Simulation summary

TiSiP (P4/nmm, tetragonal) was studied in PBEsol, where its cell volume per atom equals 14.4 Å3/atom.
Within r²SCAN+D3(BJ), TiZrS2Se2 (C2/m, monoclinic) is found to have a cell volume per atom of 22.6 Å3/atom.